Q: What does HSE06 on r2SCAN+rVV10 geometries give for a free-standing Hf0.5Zr0.5O2 slab (parent phase: monoclinic P21/c, orientation: (-101), cation layers: 5) (alternating Hf/Zr atomic layers, clean surfaces) (remark: not checked against measurements; the k-mesh can miss a band edge)?
A: The IP (surface with the higher vacuum level) is 7.57 eV, the surface ionization potential on the side where the vacuum level lies lower is 7.53 eV, the E_vac − E_CBM at the surface with the higher vacuum level is 2.15 eV, the χ (surface with lower E_vac) is 2.11 eV and the calculated band gap Eg (counting any surface states) is 5.42 eV.

Q: What does one-shot HSE06 on r2SCAN+rVV10 orbitals and geometries give for a freestanding nanosheet of polar Pmn2_1-phase HfO2 with (011) faces and 5 cation layers (planes indexed in a 3.4 Å × 5.1 Å × 3.8 Å cell, F⁻ adsorbates (positive face) and O-site F (negative face), each at a coverage of 1 per 43 Å² cell) (remark: not checked against measurements; it may have no barrier to the lower form; only metastable; the k-mesh can miss a band edge)?
A: The ionisation energy EI on the P+ side is 8.59 eV, the IP (P⁻ surface) is 8.18 eV, the P+ surface electron affinity is 3.49 eV, the Eea (negatively polarised face) is 3.07 eV and the calculated band gap Eg (counting any surface states) is 5.10 eV.

Task: estimate the one-shot HSE06 on r2SCAN+rVV10 orbitals and geometries result for a free-standing (011) film of 8 cation layers cut from monoclinic (P21/c) ZrO2 (with 3 HF taken up on each face per 38 Å² cell) (remark: this method missed its lab check; sensitive to the arrangement of H; the k-mesh can miss a band edge).
Answer: IP (bulk VBM, average of both sides) 8.57 eV